First-principles data

## Sb4SeTe5 (P-1, no. 2), neutral Te vacancy defect (site 2 of 3), 30-atom cell, μ_i = μ_i(pure element)
PET-OMat-S+D3(BJ) (machine-learned potential) results
ΔE_f: 1.38 eV

## Bi4SeS (P-3m1, no. 164), neutral S vacancy defect, 36-atom cell, μ_i = μ_i(pure element)
vdW-DF2 results
remark: doubtful: it includes the strain energy of another functional's geometry
ΔE_f: 0.87 eV

## SrPtGe3 (I4mm), neutral Sr vacancy, 25-atom cell, from the pure elements
MACE-MPA-0 (machine-learned potential) results
ΔE_f: 2.86 eV

## Ga2NP (P3m1, no. 156), neutral O at an interstitial site, in-plane strain: -4.5% biaxial, plane: (0001), cell size: 36 atoms, μ_i = μ_i(pure element)
MACE-MPA-0 (machine-learned potential) results
remark: doubtful
ΔE_f: -2.05 eV

## pyrite-type OsSe2, neutral Os-on-Se antisite, supercell size: 24 atoms, chemical potential limit: Os-rich
PET-OMAD-S (machine-learned potential) results
ΔE_f: 2.96 eV

## Hf2Au (I4/mmm), neutral H interstitial, under -0.75% of biaxial strain in the (001) plane, 27-atom cell, Hf-rich
GGA-PBEsol results
ΔE_f: -0.51 eV

## ZrTaCN (R3m, no. 160), neutral N vacancy defect, 28-atom cell, μ_i = μ_i(pure element)
PET-MAD-S 1.6 (machine-learned potential) results
ΔE_f: 2.41 eV

## InGa5N6 (Pm, no. 6), neutral N vacancy defect (site 5 of 6), 24-atom cell, μ_i = μ_i(pure element)
MACE-MPA-0 (machine-learned potential) results
ΔE_f: 1.77 eV